Simulation summary

Formula, System, Method, Remark, ¹⁷O quadrupole coupling C_Q (eQV_zz/h) [MHz], η_Q
low-density a-InGaZnO₄ (ρ = 4.75 g/cm³), "O atom (neighbours Ga at 1.83 Å (which has 4 O), Zn at 1.86 Å (3 O), Ga at 1.92 Å (3 O); 2.27 Å from the defect) at an O vacancy (charge 0; the missing O was bonded to 1 In, 1 Ga and 1 Zn; nearest metals Ga at 1.5 Å, In at 1.9 Å, Zn at 2.2 Å, Ga at 3.3 Å and Ga at 3.4 Å)", r2SCAN meta-GGA, such values missed their lab check; a learned potential made the glass, 3.86, 0.73